Calculated properties

[HSE06@PBE] SnGeO₄ (space group No. 47): calculated band gap = 2.59 eV